First-principles data

Task: estimate the r²SCAN result for a 3H-decorated Si vacancy near the Si3N4/Si(001) interface (1.2 Å into the Si from interface 1) (remark: one site in one model; the same calculation in HSE06 missed its lab check).
Answer: (0/-1) charge transition level above the Si VBM 0.58 eV

Task: estimate the TASK result for V_Si near the SiO2/Si(001) interface, model 3 (4.9 Å into the Si from interface 1, at a site bonded to 4 Si) (remark: one site in one model; a metastable level in HSE06; a nearby site is lower; a lower state of another sort isn't counted; a broken-symmetry spin state; the same calculation in HSE06 missed its lab check).
Answer: (0/-2) charge transition level above the Si VBM 0.51 eV

Q: What does TASK give for H_i close to the Si(001)–Si2N2O boundary (1.0 Å into the Si from interface 1, bonded to 1 Si at charge +1, bonded to 1 Si at charge -1) (remark: one site in one model; one charge is only metastable; includes a wider rearrangement of the stack; the same calculation in HSE06 missed its lab check)?
A: The (+1/0) charge transition level above the Si VBM is 2.78 eV.

Q: What does HSE give for V_Si near the HfO2/Si(001) interface (1.6 Å into the Si from interface 2, the lower (001) face of Si against HfO2, at a site bonded to 4 Si) (remark: one site in one model; the defect moves or rebonds away from this site; includes a wider rearrangement of the stack; not converged with the cell's size; this method missed its lab check)?
A: The (+2/+1) charge transition level above the Si VBM is 0.34 eV, the E_C − E_t (+2/+1, Si) is 0.79 eV, the +2/+1 trap level above the valence band edge of amorphous HfO2 is 3.19 eV and the (+2/+1) charge transition level below the CBM of amorphous HfO2 is 2.36 eV.

Task: estimate the TASK result for an O vacancy near the interfaces of ZrO2 over SiO2 on Si(001) (4.7 Å into the amorphous ZrO2 from interface 3, the second interface of SiO2 with ZrO2, at a site bonded to 3 Zr) (remark: one site in one model; one charge is only metastable; the defect moves or rebonds away from this site; a lower structure may be missing; the same calculation in HSE06 missed its lab check).
Answer: (+2/+1) charge transition level above the Si VBM 2.10 eV

Q: What does HSE give for a regular Si-Si bond with added OH near the interface of Si4O5N2 on Si(001) (1.0 Å into the Si from interface 1) (remark: one site in one model; a metastable level; a lower structure may be missing; its rebonding leaves an atom further out short of a bond; the defect moves or rebonds away from this site; this method missed its lab check)?
A: The (0/-1) charge transition level above the Si VBM is 0.25 eV.

Q: What does r²SCAN give for a Si dangling bond (backed by two Si and one O) with added O near the interface of HfO2/SiO2 on Si(001) (0.6 Å into the Si from interface 1, the upper (001) face of Si against SiO2) (remark: one site in one model; one charge is only metastable; a lower structure may be missing; the passivant also bonds to other atoms; the same calculation in HSE06 missed its lab check)?
A: The (0/-1) charge transition level above the Si VBM is -0.20 eV.

Q: What does r²SCAN give for H_i close to the Si(001)–Al2O3 boundary (0.8 Å into the Si from interface 1, the upper (001) face of Si against Al2O3, bonded to 1 O at charge +1, bonded to 1 Si at charge -1) (remark: one site in one model; one charge is only metastable; its rebonding leaves an atom further out short of a bond; its depth differs with its charge; the same calculation in HSE06 missed its lab check)?
A: The (+1/-1) charge transition level above the Si VBM is 0.97 eV.